Relaxed structures from a DFT study of these cases:
- Mg in place of one Ni atom 1.4 Å below the Al-terminated NiAl(100) surface
- Mg in place of one Ni atom 4.3 Å below the Al-terminated NiAl(100) surface

They can include metastable forms, forms that only their symmetry keeps from distorting, and reference structures, such as a clean host or a free molecule. Many lattices were held, and may come from another functional. Learned potentials proposed many of the starting structures, and made any amorphous part.

A slab (40 Al, 1 Mg and 31 Ni atoms), relaxed in rev-vdW-DF2 with the first 24 atoms held:
72
Lattice="8.1419 0 0 0 8.1419 0 0 0 25" pbc="T T F"
Al 2.035 0 5.5
Al 6.106 0 5.5
Al 0 2.035 5.5
Al 4.071 2.035 5.5
Al 2.035 4.071 5.5
Al 6.106 4.071 5.5
Al 0 6.106 5.5
Al 4.071 6.106 5.5
Ni 0 0 6.939
Ni 4.071 0 6.939
Ni 2.035 2.035 6.939
Ni 6.106 2.035 6.939
Ni 0 4.071 6.939
Ni 4.071 4.071 6.939
Ni 2.035 6.106 6.939
Ni 6.106 6.106 6.939
Al 2.035 0 8.379
Al 6.106 0 8.379
Al 0 2.035 8.379
Al 4.071 2.035 8.379
Al 2.035 4.071 8.379
Al 6.106 4.071 8.379
Al 0 6.106 8.379
Al 4.071 6.106 8.379
Ni 4.071 0 9.84
Ni 2.036 2.035 9.826
Ni 6.106 2.035 9.826
Ni 0 4.071 9.837
Ni 2.036 6.107 9.826
Ni 6.106 6.107 9.826
Ni 0 0 9.851
Ni 4.071 4.071 9.851
Al 0 2.035 11.249
Al 2.036 4.071 11.249
Al 6.106 4.071 11.249
Al 0 6.106 11.249
Al 2.041 -0.001 11.26
Al 6.101 0 11.26
Al 4.071 2.03 11.26
Al 4.071 6.112 11.26
Ni 0 0 12.676
Ni 4.071 0 12.711
Ni 2.032 2.038 12.669
Ni 6.11 2.039 12.67
Ni 0 4.07 12.673
Ni 4.071 4.071 12.677
Ni 2.032 6.102 12.669
Ni 6.11 6.102 12.67
Al 2.051 -0.001 14.14
Al 6.091 0 14.14
Al 0.001 2.04 14.115
Al 4.071 2.019 14.14
Al 2.03 4.07 14.115
Al 6.112 4.07 14.116
Al 0 6.1 14.115
Al 4.07 6.121 14.14
Ni 4.071 4.071 15.39
Ni 0 8.141 15.39
Ni 4.071 0 15.593
Ni 6.191 6.021 15.749
Ni 1.95 2.12 15.752
Ni 6.193 2.121 15.752
Ni 1.95 6.02 15.752
Mg 0.001 4.069 16.089
Al 6.051 -0.001 16.981
Al 4.072 1.98 16.981
Al 4.071 6.161 16.982
Al 2.091 8.141 16.981
Al 0 1.611 17.261
Al 2.459 4.07 17.262
Al 5.684 4.071 17.26
Al 8.141 6.528 17.26

A slab (40 Al, 1 Mg and 31 Ni atoms), relaxed in rev-vdW-DF2 with the first 24 atoms held:
72
Lattice="8.1419 0 0 0 8.1419 0 0 0 25" pbc="T T F"
Al 2.035 0 5.5
Al 6.106 0 5.5
Al 0 2.035 5.5
Al 4.071 2.035 5.5
Al 2.035 4.071 5.5
Al 6.106 4.071 5.5
Al 0 6.106 5.5
Al 4.071 6.106 5.5
Ni 0 0 6.939
Ni 4.071 0 6.939
Ni 2.035 2.035 6.939
Ni 6.106 2.035 6.939
Ni 0 4.071 6.939
Ni 4.071 4.071 6.939
Ni 2.035 6.106 6.939
Ni 6.106 6.106 6.939
Al 2.035 0 8.379
Al 6.106 0 8.379
Al 0 2.035 8.379
Al 4.071 2.035 8.379
Al 2.035 4.071 8.379
Al 6.106 4.071 8.379
Al 0 6.106 8.379
Al 4.071 6.106 8.379
Ni 4.071 0 9.804
Ni 2.044 2.044 9.838
Ni 6.098 2.044 9.839
Ni 0 4.071 9.804
Ni 2.044 6.098 9.839
Ni 6.098 6.098 9.839
Ni 0 0 9.893
Ni 4.071 4.071 9.855
Al 2.117 0 11.213
Al 6.024 0 11.213
Al 0 2.117 11.213
Al 0 6.024 11.214
Al 4.071 2.048 11.291
Al 2.048 4.071 11.291
Al 6.094 4.071 11.292
Al 4.071 6.094 11.292
Ni 4.07 0.001 12.692
Ni 2.004 2.004 12.736
Ni 6.138 2.004 12.737
Ni 0.001 4.07 12.692
Ni 4.071 4.071 12.73
Ni 2.004 6.138 12.736
Ni 6.138 6.138 12.737
Mg 8.141 8.141 12.801
Al 4.07 2.038 14.192
Al 2.038 4.07 14.193
Al 6.106 4.071 14.191
Al 4.071 6.105 14.191
Al 2.194 0.001 14.287
Al 5.944 0.001 14.287
Al 0.001 2.194 14.287
Al 0.002 5.945 14.287
Ni 8.139 8.14 15.48
Ni 4.074 4.073 15.615
Ni 2.041 2.041 15.719
Ni 6.102 2.041 15.715
Ni 2.041 6.102 15.716
Ni 6.102 6.102 15.711
Ni 4.069 0.003 15.916
Ni 0.004 4.069 15.915
Al 1.958 0 17.099
Al 6.181 0 17.098
Al 0 1.958 17.099
Al 4.073 2.087 17.089
Al 2.088 4.072 17.089
Al 6.061 4.073 17.087
Al 4.074 6.059 17.087
Al 0 6.182 17.099
